compound; space group; functional; bulk elastic modulus [GPa]
cubic Cd₄SeS₃; P4̄3m; r²SCAN+rVV10; 61